The reaction O-[C3H9Si]* + MoO2Cl2 → O-MoOCl2(O[C3H9Si])* at a full inhibitor layer of (dimethylamino)trimethylsilane (bound by SiMe3(NMe2) + H* → SiC3H9* + C2H7N; 2.5 per nm²), less one molecule per cell, on OH-terminated α-cristobalite SiO2(101) (single silanols, 4.9 OH/nm²) (1.63 nm² cell) was studied in r²SCAN+rVV10 (remark: not checked against measurements), where its apparent activation energy relative to the separated reactants equals 1.33 eV, its barrier height measured from the adsorbed state equals 2.10 eV and its adsorbed-product state energy with respect to the isolated reactants equals -0.50 eV.